Calculated properties

| formula | space group | system | theory | remark | specific surface energy [J m-2] |
|---|---|---|---|---|---|
| Cu3Nb7O19 | P6_3/m, No. 176 | (10-11)-oriented surface | r²SCAN | may be polar | 1.12 |
| epsilon1-Cu3Ge | Pmmn | (001) surface | r²SCAN | - | 1.04 |
| W12Te2Se11S11 | P31m, No. 157 | (2-1-16)-oriented surface | r²SCAN+D4 | may be polar | 1.16 |
| KAlSi3CS6 | R3m, No. 160 | (20-25)-oriented surface | r²SCAN+rVV10 | may be polar | 0.80 |
| Ho2Pt | Pnma | (011) surface | PBEsol | - | 1.26 |
| HfOSe | P2_13, No. 198 | (1 1 0)-oriented surface | r²SCAN | - | 0.77 |
| YAu4 | I4/m, No. 87 | (2 1 1)-oriented surface | r²SCAN | perhaps lowered by a distortion | 1.10 |
| AgInZrF8 | Cc | (110) surface | r²SCAN | - | 0.39 |
| W10Mo5Tc3SnSb | Amm2, No. 38 | (0 0 1)-oriented surface | r²SCAN+rVV10 | - | 0.44 |
| Hf2Ni | I4/mcm, No. 140 | (1 1 2)-oriented surface, NM calculation | r²SCAN | - | 2.13 |
| V6Mo5Ru | Immm, No. 71 | (1 2 3)-oriented surface | r²SCAN | - | 2.98 |
| CaMgAl2Si2N6 | Pc, No. 7 | (1 1 0)-oriented surface | r²SCAN | may be polar | 1.98 |